First-principles data

Ag2P6Si3Sn2 in I-42m was studied in DFT-r2SCAN, where its density equals 4.40 g/cm³, its energy above competing phases equals 11 meV/atom and its cohesive energy equals 3.73 eV/atom.

MgP2 in I4_122 was studied in DFT-r2SCAN, where its density equals 2.21 g/cm³, its energy above competing phases equals 65 meV/atom and its cohesive energy equals 3.30 eV/atom.

Within r²SCAN+U, TiV2O7 in Pa-3 is found to have a density of 2.76 g/cm³ and an energy above competing phases of -17 meV/atom.

Within DFT-r2SCAN, O7P2Pd2 in C2/c is found to have a density of 4.61 g/cm³, an energy above competing phases of -2 meV/atom and a cohesive energy of 4.81 eV/atom.

NRe2W in P3m1 was studied in DFT-r2SCAN, where its density equals 18.94 g/cm³, its cohesive energy equals 7.13 eV/atom and its states at Fermi level equals 0.44 per eV per atom.

Within DFT-r2SCAN, Hf2O in P4_2/mnm is found to have a density of 13.39 g/cm³, a cohesive energy of 6.98 eV/atom and a states at Fermi level of 0.374 per eV per atom.

Fe8MnZr3 in R3m was studied in DFT-r2SCAN, where its density equals 7.48 g/cm³, its energy above competing phases equals -20 meV/atom, its cohesive energy equals 4.98 eV/atom and its states at Fermi level equals 0.40 per eV per atom.

HfLiMg in P4/nmm was studied in DFT-r2SCAN, where its density equals 5.45 g/cm³, its energy above competing phases equals 26 meV/atom, its cohesive energy equals 3.23 eV/atom and its states at Fermi level equals 0.38 per eV per atom.

Within r²SCAN+U, KMoO2 in R-3m is found to have a density of 5.03 g/cm³ and an energy above competing phases of 5 meV/atom.

Within r²SCAN+rVV10, InSb7Sn4 in P3m1 is found to have a density of 5.78 g/cm³, an energy above competing phases of 95 meV/atom, a cohesive energy of 2.95 eV/atom and a states at Fermi level of 0.17 per eV per atom.

Within DFT-r2SCAN, Bi2Hf4Ir3Pt2ScSn2Te in Cm is found to have a density of 12.87 g/cm³, an energy above competing phases of 41 meV/atom and a cohesive energy of 5.96 eV/atom.

Within r²SCAN+rVV10, Sb3Te5Y4 in P-42m is found to have a density of 6.67 g/cm³, an energy above competing phases of 32 meV/atom and a cohesive energy of 4.52 eV/atom.

Cu2Pd3O5 in Cccm was studied in r²SCAN+U, where its density equals 7.42 g/cm³ and its energy above competing phases equals 0 meV/atom.

Al4CaN10Ti5 in P3m1 was studied in DFT-r2SCAN, where its density equals 4.27 g/cm³, its energy above competing phases equals 42 meV/atom, its cohesive energy equals 6.10 eV/atom and its states at Fermi level equals 0.25 per eV per atom.

O7PbTi3 in C2 was studied in DFT-r2SCAN, where its density equals 5.95 g/cm³, its energy above competing phases equals 63 meV/atom and its cohesive energy equals 6.26 eV/atom. As measured, O7PbTi3 (monoclinic, P21/m) has a density of 5790 kg/m³.

AlNb4O16V3 in Pmm2 was studied in r²SCAN+U, where its density equals 5.13 g/cm³ and its energy above competing phases equals 23 meV/atom.